Tl<sub>2</sub>PbPuBr<sub>8</sub> (space group No. 10) | r²SCAN+rVV10 | net spin moment: 0.00 μ_B/atom